{"formula": "GeSiO4", "sg": "C2221, orthorhombic", "xc": "PBEsol", "calculated band gap [eV]": 4.2}
{"formula": "MnCoSi(1 0 0) surface", "sg": "Pnma, orthorhombic", "case": "11.2 Å film", "xc": "PBEsol", "density of states within about 0.2 eV of the Fermi level [states/eV per atom]": 0.646, "spin polarisation near the Fermi level [%]": -13.54, "largest spin moment on one atom [μB]": 3.273}
{"formula": "epsilon-TiH2", "case": "neutral Ti monovacancy, under +1.6% of biaxial strain in the (001) plane, 24-atom cell", "xc": "PBEsol", "mean outward shift of the defect site's first shell of neighbours [Å]": -0.010, "largest shift of a host atom [Å]": 0.023}
{"formula": "Ga2PAs(11-20) surface", "sg": "P3m1, trigonal", "case": "7.8 Å film", "xc": "LDA", "remark": "doubtful: it includes the strain energy of another functional's geometry", "surface energy [J/m²]": 0.8}